Formula & Space group & Case & Method & Remark & Result \\
\hline
HfN & Fm-3m & interstitial I, I takes a site of N and pushes that atom out, under 1 bar each of HI and H2, if no compound forms & r2SCAN+rVV10 on rescaled r2SCAN geometries & not checked against measurements; the lowest interstitial has a host atom off its site, which may take a high barrier to reach; the small cell strains the interstitial, raising its energy & base-10 logarithm of the solid solubility of iodine at 100 °C in atoms per matrix atom -197.3; base-10 logarithm of the solid solubility of iodine at 400 °C in atoms per matrix atom -111.5; base-10 logarithm of the solid solubility of iodine at 800 °C in atoms per matrix atom -71.7 \\
GaAs & - & W interstitial defect, charge +3, spin 3/2, about Td symmetry, nucleus: W with 4 Ga at 2.69 to 2.70 Å and 6 As at 2.80 to 2.81 Å, part of the defect and with the most spin & PBEsol on HSE06 geometries & - & spin-up minus spin-down electron count in the atom's Voronoi cell 1.724 electrons \\
(Ba, Nb)-codoped t-ZrO$_2$ (P42/nmc) with dopants on 6.25% and 12.5% of cation sites, respectively & - & fully relaxed, single Zr$_{26}$Nb$_4$Ba$_2$O$_{64}$ SQS & LDA & the same calculation in r2SCAN+rVV10 missed its lab check; the tetragonal cell is distorted, and is tetragonal only on average; the cell is held, and may deform if free & tr(ε^S)/3 (static, relative) 33.1; smallest principal value of ε$_r$^S (static) 20.9; intermediate principal static dielectric constant (strain-clamped) 36.4; largest principal static ε$_r$ at constant strain 41.8 \\
beta-Ga$_2$O$_3$ & - & N–Ga defect pair (N$_{O}$–Ga$_{i}$), lowest-energy structure taken separately for each charge & DD-r2SCAN & not checked against measurements & lowest eigenvalue of the elastic dipole tensor in charge state 0 (positive for lattice expansion) 23.1 eV; second-largest principal component of the elastic dipole tensor for charge state 0 (positive if the defect expands the lattice) 24.9 eV; maximum eigenvalue of the elastic dipole tensor P$_{ij}$ for q = 0 (positive = expansive) 31.7 eV \\